[HSE06] tetragonal Bi₄Pd₄Zr₃ in #121: ΔHf = -0.7 eV per atom
[PET-OMAD-S (machine-learned potential)] tetragonal GaRhIrTi in #119: ΔHf = -0.8 eV per atom
[PBEsol] C11b PdZr₂: ΔHf = -0.5 eV per atom
[r2SCAN] tetragonal Ni₄FeGe₃ in #123: ΔHf = 0.0 eV per atom
[r²SCAN+rVV10] tetragonal AlMn₂Ge in #107 (remark: doubtful: it includes the strain energy of another functional's geometry): ΔHf = 0.0 eV per atom
[MACE-MPA-0 (machine-learned potential)] rhombohedral RhNaO₂ in #160: ΔHf = -1.2 eV per atom
[PET-OMat-S (machine-learned potential)] cubic PdMoZr₂ in #225: ΔHf = -0.4 eV per atom
[PBEsol] hexagonal ZnCsP in #187: ΔHf = -0.4 eV per atom
[r2SCAN] CsRbPb2I6 in Pmn21: ΔHf = -1.3 eV per atom
[HSE06] monoclinic SnS₂ in #4: ΔHf = -0.3 eV per atom; vs experiment: SnS2 (P-3m1): formation enthalpy -153.6 kJ/mol, or -0.5307 eV/atom (298 K)
[r2SCAN] Mg2CoAg in P4/mmm (remark: doubtful: a missing or small moment may come from starting with too little spin, or none): ΔHf = 0.1 eV per atom
[PBEsol] LaCuGaAl2 in Imm2: ΔHf = -0.5 eV per atom
[r²SCAN+SOC] Ba2Zn4Al2SiGe in Amm2: ΔHf = -0.3 eV per atom
[r2SCAN] Ag2Al in C2/c: ΔHf = 0.0 eV per atom
[r²SCAN+D3(BJ)-ATM] scheelite-type VLuO₄ in #88: ΔHf = -3.3 eV per atom
[SCAN+rVV10] triclinic Nb₅TaZr₂S₁₂ in #1 (remark: doubtful: it includes the strain energy of another functional's geometry): ΔHf = -1.3 eV per atom